formula, symmetry, theory, calculated lowest direct band-gap energy E_dir [eV]
Rb4H4TeS3, "Cm, monoclinic", DFT-PBEsol, 1.338